Computed values

formula & case & method & remark & result \\
\hline
gaseous Si(NMe2)3(OEt) & name: tris(dimethylamino)(ethoxy)silane & G0W0@ωB97X-D3(BJ)//ωB97X-D3(BJ) & - & binding energy of the occupied level numbered 13 from the HOMO, degenerate sets counted once 15.7 eV; binding energy of the occupied level numbered 14 from the HOMO, degenerate sets counted once 16.2 eV; binding energy of the occupied level numbered 15 from the HOMO, degenerate sets counted once 16.4 eV; binding energy of the occupied level numbered 16 from the HOMO, degenerate sets counted once 17.5 eV \\
gaseous Mo(PMe3) & name: (trimethylphosphine)molybdenum & G0W0@ωB97X-D3(BJ)//ωB97X-D3(BJ) & not checked against measurements; a ground state's spin is unsure & binding energy of the occupied level numbered 13 from the HOMO, degenerate sets counted once 23.0 eV; binding energy of the occupied level numbered 14 from the HOMO, degenerate sets counted once 24.8 eV \\
gaseous TaCl4I & name: tetrachloroiodotantalum & G0W0@ωB97X-D3(BJ)//ωB97X-D3(BJ) & not checked against measurements & binding energy of the occupied level numbered 13 from the HOMO, degenerate sets counted once 14.8 eV; binding energy of the occupied level numbered 14 from the HOMO, degenerate sets counted once 21.6 eV; binding energy of the occupied level numbered 15 from the HOMO, degenerate sets counted once 24.8 eV; binding energy of the occupied level numbered 16 from the HOMO, degenerate sets counted once 25.2 eV; binding energy of the occupied level numbered 17 from the HOMO, degenerate sets counted once 25.7 eV \\
gaseous ReI3 & name: rhenium triiodide & G0W0@ωB97X-D3(BJ)//ωB97X-D3(BJ) & not checked against measurements & binding energy of the occupied level numbered 13 from the HOMO, degenerate sets counted once 11.2 eV; binding energy of the occupied level numbered 14 from the HOMO, degenerate sets counted once 11.6 eV; binding energy of the occupied level numbered 15 from the HOMO, degenerate sets counted once 11.6 eV; binding energy of the occupied level numbered 16 from the HOMO, degenerate sets counted once 11.9 eV; binding energy of the occupied level numbered 17 from the HOMO, degenerate sets counted once 12.2 eV; binding energy of the occupied level numbered 18 from the HOMO, degenerate sets counted once 12.4 eV \\
gaseous Rh(acac)(chd) & name: (acetylacetonato)(1,3-cyclohexadiene)rhodium & G0W0@ωB97X-D3(BJ)//ωB97X-D3(BJ) & not checked against measurements & binding energy of the occupied level numbered 13 from the HOMO, degenerate sets counted once 13.4 eV; binding energy of the occupied level numbered 14 from the HOMO, degenerate sets counted once 13.6 eV; binding energy of the occupied level numbered 15 from the HOMO, degenerate sets counted once 13.9 eV; binding energy of the occupied level numbered 16 from the HOMO, degenerate sets counted once 14.0 eV; binding energy of the occupied level numbered 17 from the HOMO, degenerate sets counted once 14.1 eV; binding energy of the occupied level numbered 18 from the HOMO, degenerate sets counted once 14.3 eV \\
gaseous InMe(NCO) & name: (isocyanato)(methyl)indium & G0W0@ωB97X-D3(BJ)//ωB97X-D3(BJ) & not checked against measurements & binding energy of the occupied level numbered 13 from the HOMO, degenerate sets counted once 25.1 eV; binding energy of the occupied level numbered 14 from the HOMO, degenerate sets counted once 27.7 eV; binding energy of the occupied level numbered 15 from the HOMO, degenerate sets counted once 32.9 eV \\
gaseous S(NEt2)2 & name: bis(diethylamido)sulfur & G0W0@ωB97X-D3(BJ)//ωB97X-D3(BJ) & - & binding energy of the occupied level numbered 13 from the HOMO, degenerate sets counted once 15.2 eV; binding energy of the occupied level numbered 14 from the HOMO, degenerate sets counted once 15.9 eV; binding energy of the occupied level numbered 15 from the HOMO, degenerate sets counted once 16.4 eV; binding energy of the occupied level numbered 16 from the HOMO, degenerate sets counted once 18.0 eV; binding energy of the occupied level numbered 17 from the HOMO, degenerate sets counted once 19.6 eV \\
gaseous IrCp(C2H4)2 & name: (cyclopentadienyl)bis(ethylene)iridium & G0W0@ωB97X-D3(BJ)//ωB97X-D3(BJ) & not checked against measurements & binding energy of the occupied level numbered 13 from the HOMO, degenerate sets counted once 14.4 eV; binding energy of the occupied level numbered 14 from the HOMO, degenerate sets counted once 14.5 eV; binding energy of the occupied level numbered 15 from the HOMO, degenerate sets counted once 15.8 eV; binding energy of the occupied level numbered 16 from the HOMO, degenerate sets counted once 17.9 eV; binding energy of the occupied level numbered 17 from the HOMO, degenerate sets counted once 18.3 eV; binding energy of the occupied level numbered 18 from the HOMO, degenerate sets counted once 18.7 eV \\
gaseous Si(NMe2)2(OEt) & name: bis(dimethylamido)(ethoxo)silicon & G0W0@ωB97X-D3(BJ)//ωB97X-D3(BJ) & not checked against measurements & binding energy of the occupied level numbered 13 from the HOMO, degenerate sets counted once 15.5 eV; binding energy of the occupied level numbered 14 from the HOMO, degenerate sets counted once 16.3 eV; binding energy of the occupied level numbered 15 from the HOMO, degenerate sets counted once 16.4 eV; binding energy of the occupied level numbered 16 from the HOMO, degenerate sets counted once 17.3 eV; binding energy of the occupied level numbered 17 from the HOMO, degenerate sets counted once 20.2 eV; binding energy of the occupied level numbered 18 from the HOMO, degenerate sets counted once 20.9 eV \\
gaseous NbEtCl4 & name: tetrachloro(ethyl)niobium & G0W0@ωB97X-D3(BJ)//ωB97X-D3(BJ) & not checked against measurements & binding energy of the occupied level numbered 13 from the HOMO, degenerate sets counted once 15.4 eV; binding energy of the occupied level numbered 14 from the HOMO, degenerate sets counted once 16.2 eV; binding energy of the occupied level numbered 15 from the HOMO, degenerate sets counted once 20.7 eV; binding energy of the occupied level numbered 16 from the HOMO, degenerate sets counted once 24.6 eV; binding energy of the occupied level numbered 17 from the HOMO, degenerate sets counted once 24.6 eV; binding energy of the occupied level numbered 18 from the HOMO, degenerate sets counted once 25.1 eV \\
gaseous Mo(O)MeCl & name: chloro(methyl)oxomolybdenum & G0W0@ωB97X-D3(BJ)//ωB97X-D3(BJ) & not checked against measurements & binding energy of the occupied level numbered 13 from the HOMO, degenerate sets counted once 14.6 eV; binding energy of the occupied level numbered 14 from the HOMO, degenerate sets counted once 14.7 eV; binding energy of the occupied level numbered 15 from the HOMO, degenerate sets counted once 22.2 eV; binding energy of the occupied level numbered 16 from the HOMO, degenerate sets counted once 24.5 eV; binding energy of the occupied level numbered 17 from the HOMO, degenerate sets counted once 28.4 eV \\
gaseous Hf(NEtMe)4 & name: tetrakis(ethylmethylamido)hafnium (TEMAH) & G0W0@ωB97X-D3(BJ)//ωB97X-D3(BJ) & not checked against measurements & binding energy of the occupied level numbered 13 from the HOMO, degenerate sets counted once 14.9 eV; binding energy of the occupied level numbered 14 from the HOMO, degenerate sets counted once 15.3 eV; binding energy of the occupied level numbered 15 from the HOMO, degenerate sets counted once 15.7 eV; binding energy of the occupied level numbered 16 from the HOMO, degenerate sets counted once 16.0 eV; binding energy of the occupied level numbered 17 from the HOMO, degenerate sets counted once 18.9 eV; binding energy of the occupied level numbered 18 from the HOMO, degenerate sets counted once 21.2 eV \\
gaseous BMe3(OMe2) & name: (dimethyl ether)trimethylboron & G0W0@ωB97X-D3(BJ)//ωB97X-D3(BJ) & - & binding energy of the occupied level numbered 13 from the HOMO, degenerate sets counted once 17.6 eV \\
gaseous NHSiMe3 & name: trimethylsilylaminyl radical & G0W0@ωB97X-D3(BJ)//ωB97X-D3(BJ) & not checked against measurements & binding energy of the occupied level numbered 13 from the HOMO, degenerate sets counted once 16.6 eV; binding energy of the occupied level numbered 14 from the HOMO, degenerate sets counted once 22.2 eV; binding energy of the occupied level numbered 15 from the HOMO, degenerate sets counted once 23.0 eV; binding energy of the occupied level numbered 16 from the HOMO, degenerate sets counted once 24.8 eV; binding energy of the occupied level numbered 17 from the HOMO, degenerate sets counted once 26.2 eV \\
gaseous Cu(OtBu) & name: (tert-butoxo)copper & G0W0@ωB97X-D3(BJ)//ωB97X-D3(BJ) & not checked against measurements & binding energy of the occupied level numbered 13 from the HOMO, degenerate sets counted once 21.9 eV; binding energy of the occupied level numbered 14 from the HOMO, degenerate sets counted once 24.0 eV; binding energy of the occupied level numbered 15 from the HOMO, degenerate sets counted once 28.8 eV \\
gaseous RuCp(CO) & name: carbonyl(cyclopentadienyl)ruthenium & G0W0@ωB97X-D3(BJ)//ωB97X-D3(BJ) & not checked against measurements & binding energy of the occupied level numbered 13 from the HOMO, degenerate sets counted once 14.8 eV; binding energy of the occupied level numbered 14 from the HOMO, degenerate sets counted once 17.8 eV; binding energy of the occupied level numbered 15 from the HOMO, degenerate sets counted once 17.9 eV; binding energy of the occupied level numbered 16 from the HOMO, degenerate sets counted once 18.2 eV; binding energy of the occupied level numbered 17 from the HOMO, degenerate sets counted once 22.8 eV; binding energy of the occupied level numbered 18 from the HOMO, degenerate sets counted once 27.1 eV \\